DFT results

tetragonal SnGaMg4 (P4/mmm) / r²SCAN+SOC / volume: 24 Å³ per atom
orthorhombic Ni4Fe (Immm), ε_biax = -1.5% in the (100) plane / EAM (force field) / volume: 10 Å³ per atom
tetragonal ordered AlAs0.4Sb0.6 (I-4m2), ε_biax = +2% in the (001) plane / PET-OMAD-S+D3(BJ) (machine-learned potential) / volume: 26 Å³ per atom
orthorhombic BiCaBa3Te2Br (Immm) / PET-OMat-S (machine-learned potential) / volume: 42 Å³ per atom
tetragonal AgCsSi2 (P42/mmc) / GGA-PBEsol / volume: 47 Å³ per atom
cubic InScYMg (F-43m) / GGA-PBEsol / volume: 24 Å³ per atom
rhombohedral FeCr3Mo2 (R-3m), under uniaxial strain of +3% in the [11-20] direction / OFR2 / volume: 13 Å³ per atom
hexagonal Al3Cu2Ca (P6/mmm) / r²SCAN / volume: 17 Å³ per atom
In4AlSb5 (Imm2) / r²SCAN / volume: 34 Å³ per atom
tetragonal Ta2ScLuO8 (I-4m2) / GGA-PBEsol / volume: 13 Å³ per atom
In4NAs3 (Pmm2) / GGA-PBEsol / volume: 24 Å³ per atom
SiC2N4 (Pn-3m), at 4 GPa / r²SCAN / volume: 20 Å³ per atom
rhombohedral ordered ZnS0.2Se0.8 (R3m) / BLYP+U / volume: 24 Å³ per atom
orthorhombic FeC2 (iron dicarbide) (Immm) / GGA-PBEsol / volume: 7 Å³ per atom
tetragonal NbTaTiC3 (P4mm) / GGA-PBEsol / volume: 11 Å³ per atom
orthorhombic MoTa3 (Cmmm) / PET-OMAD-S (machine-learned potential) / volume: 17 Å³ per atom
monoclinic In2TlCsI4 (P2/m), under uniaxial strain of +1% in the [010] direction / SevenNet-l3i5 (machine-learned potential) / volume: 48 Å³ per atom
trigonal YMg2As2 (P-3m1) / r²SCAN / volume: 22 Å³ per atom
monoclinic Al3GaN3P (Cm), ε_biax = -3% in the (010) plane / HISS / volume: 12 Å³ per atom
monoclinic ordered InSb0.25P0.75 (Cm) / PET-MAD-S 1.6 (machine-learned potential) / volume: 28 Å³ per atom
trigonal GaTaTiC (P-3m1), ε_biax = +1.5% in the (0001) plane / r²SCAN+SOC / volume: 14 Å³ per atom
Pd2Cu2InSn (I4mm) / HISS / volume: 17 Å³ per atom
anti-CdI2-type Ti2O (P-3m1) / GGA-PBEsol / volume: 12 Å³ per atom
P2S2Se (Immm) / GGA-PBEsol / volume: 18 Å³ per atom